First-principles data

| Compound | Space group | Theory | Calculated band-gap energy [eV] | measured |
|---|---|---|---|---|
| lithium niobate (LiNbO3) | Pm-3m | DFT-HSE06 | 2.9 | LiNbO3 (R3c): band gap = 4.0 eV (approximate value) |